DFT results

Te₂As₂S, two-dimensional crystal, parallel-stacked bilayer, Te on top of As | PET-MAD-S 1.6+D3(BJ) (machine-learned potential) | binding energy per unit area between the two layers: 0.346 J/m2
Sb₂SSe₂, two-dimensional crystal, bilayer, parallel stacking, Se over Se | PET-OMAD-S+D3(BJ) (machine-learned potential) | binding energy per unit area between the two layers: 0.383 J/m2